Computed values

According to AM05, Sn [Imma] has a calculated band gap of 0.00 eV. When Sn (α) is measured, the band gap is 0.0 eV (0 K, direct).
According to PBE, a Zn dopant on a Hg site (ZnHg) (site 4 of 4) in ordered Cd₀.₂Hg₀.₈Se₀.₈Te₀.₂ [Imm2] (substituted fraction x = 1/12) has a substitution energy of -0.87 eV.
According to r2SCAN, the (001) surface of C49 HfSi2 [Cmcm] (9.1 Å film) (remark: doubtful: it includes the strain energy of another functional's geometry) has a surface energy of 1.57 J/m².
According to PBE+D3(BJ), Cd₂MgSTe₂ [Imm2] (remark: doubtful: it includes the strain energy of another functional's geometry) has an energy of mixing from MgCd2S3 and MgCd2Te3 in the Imm2 structure of -0.531 meV/atom.
At the PBE level, ordered Mg₀.₅Cd₀.₂₅Zn₀.₂₅O [R3̄m] (remark: doubtful: it includes the strain energy of another functional's geometry) shows a formation energy of -1.90 eV per atom.
At the PBE level, the ordered In₀.₅Ga₀.₂₅Al₀.₂₅N (010) surface [Cm] (film 6.7 angstroms in thickness) shows an ionization energy of 5.46 eV.
At the revPBE level, the rh-In₂O₃ (0001) surface (film 14.6 angstroms in thickness) shows an ionization energy of 6.24 eV. As measured, In2O3 (Ia-3) has an ionisation energy of 8.15 eV.
According to PET-OMat-S (machine-learned potential), the MoN₂Ti₃ (100) surface [Imm2] (film 4.1 angstroms in thickness) has a surface energy of 1.74 J/m².
At the rev-vdW-DF2 level, neutral interstitial Ge (Geᵢ) in ordered Sn₀.₇₅Ge₀.₂₅SSe [P3̄m1] (36-site supercell, all Δμ = 0 relative to the elemental phases) shows a formation energy of 0.37 eV.
At the LDA level, the B2 CoFe (110) surface (film 6.0 angstroms in thickness) shows a magnetic moment of 2.24 μB per atom.
According to EAM (force field), the (001) surface of MgPb [C2/m] (21.4 Å film) has a surface energy of 0.54 J/m².
At the r2SCAN+D3(BJ) level, ordered MoSe₀.₅Te₁.₅ [P2₁/m] shows a lattice constant a of 6.295 Å, a lattice constant b of 3.414 Å and a lattice constant c of 13.89 Å.
At the PBE level, ZrTiSi2 [Pmn21] shows a density of states within about 0.2 eV of the Fermi level of 0.301 states/eV per atom.
At the PW91 level, Ge₈Mo₂TiW [Pm] shows a calculated band gap of 0.00 eV.
At the HSEsol level, the CdMg₃O₆Zn₂ (101̄0) surface [P31m] (film 5.0 angstroms in thickness) shows an ionization energy of 6.90 eV.
According to optB88-vdW, the HgY (110) surface [Pm3̄m] (film 7.8 angstroms in thickness) (remark: doubtful) has a density of states within about 0.2 eV of the Fermi level of 1.109 states/eV per atom.